## the product complex of the gas-phase ligand exchange TaH(CH3)2Cl2 + BH3 → TaH2(CH3)Cl2 + BH2CH3, singlet
ωB97X-D3(BJ) results
entropy with respect to the infinitely separated reactants (298 K, 1 bar): -168.3 J/(mol K)
d(Ta–B) of the additional bond between the reactants: 2.25 Å
Ta-B MBO (additional reactant–reactant bond): 0.61
length of the shorter additional bond between the reactants (Ta-H): 1.95 Å
Mayer bond order of the shorter additional Ta-H bond between the two reactants: 0.40
r(Ta-H) for the longer additional inter-reactant bond: 2.20 Å

## cubic Cu (space group Fm-3m), cleavage fracture on a (100) plane decorated with In_Cu substitutional defects, 3.92 In atoms/nm² (1 per 4 primitive surface cells), charge-neutral supercell, cleaved between atomic layers 1.79 Å apart
r2SCAN+rVV10 on r2SCAN geometries results
remark: not checked against measurements
change in work of separation per In solute atom vs. the undoped crystal, without surface relaxation: -0.92 eV
critical stress σc for rigid cleavage, estimated at the r²SCAN peak-stress opening: 21.7 GPa
peak traction change Δσ_max/σ_max,0 relative to the pure crystal (estimated at the r²SCAN peak opening): -14.1 %

## quartz-type GeO2, substitutional Mg impurity at the Ge site, lowest-energy structure taken separately for each charge
HSE06 results
remark: a doubtful state; not checked against measurements
V_rel (q = 0): -6.7 Å^3
slope of the defect formation energy versus biaxial strain in the (001) plane (tensile positive) for charge state 0: 71 meV/%
minimum ∂E_form/∂ε over orientations, uniaxial tension along [100] with lateral relaxation, charge state 0: -54 meV/%
strain derivative of the defect formation energy for uniaxial stress along [100] (tensile strain positive), charge state 0, maximum over defect orientations: 126 meV/%

## ordered Hf0.5Zr0.5O2 (space group Pc), complex of a substitutional N impurity at the O site and a substitutional N impurity at the O site, ordered alloy, ground-state structure in each charge state
HSE06 results
remark: the spin is unsure; its two charges lie on unlike sites or axes; not checked against measurements
trap level Et − Ev (+3/+2): 1.98 eV
pressure dependence of the (+3/+2) level above EV, d(ET − EV)/dP: -28 meV/GPa
rate of change with pressure of EC − ET for the (+3/+2) level: 39 meV/GPa